Au3Cu (P63/mmc) by r²SCAN+rVV10 → near-Fermi-level density of states (DOS, window half-width ≈ 0.2 eV) 0.282 states/eV per atom
Ag4 Hf1 Mg1 (Cmmm, orthorhombic) by OFR2 → near-Fermi-level density of states (DOS, window half-width ≈ 0.2 eV) 0.397 states/eV per atom
Cu1 O1 (P4$_{2}$/mmc, tetragonal), [001] axis strained uniaxially by +2.4% by SCAN → near-Fermi-level density of states (DOS, window half-width ≈ 0.2 eV) 0.549 states/eV per atom, mean Fermi velocity ⟨v$_{F}$⟩ 3.034 10⁵ m/s
Co1 P2 Ru1 Ti1 (I$\bar{4}$m2, tetragonal), at the lattice parameters of ScRuCoP$_{2}$ by AM05 → near-Fermi-level density of states (DOS, window half-width ≈ 0.2 eV) 0.640 states/eV per atom
Ta2NbMo3C3 (P3m1) by WC → near-Fermi-level density of states (DOS, window half-width ≈ 0.2 eV) 0.363 states/eV per atom
Te3 Ti1 (P4/mmm, tetragonal) by LDA → near-Fermi-level density of states (DOS, window half-width ≈ 0.2 eV) 1.088 states/eV per atom, spin polarization near E$_{F}$ 65.58 %, maximum spin magnetic moment on a single atom 2.009 Bohr magnetons
As2 Ba1 Cu2 (P4/nmm, tetragonal), +3.6% [001]/[100] shear strain by HSE03 → near-Fermi-level density of states (DOS, window half-width ≈ 0.2 eV) 0.330 states/eV per atom, ΔE vs. the undeformed cell 4.685 meV atom⁻¹, τ 2.067 GPa
TaCu (P4/mmm) by r²SCAN+rVV10 → near-Fermi-level density of states (DOS, window half-width ≈ 0.2 eV) 0.827 states/eV per atom, mean Fermi velocity ⟨v$_{F}$⟩ 5.177 10⁵ m/s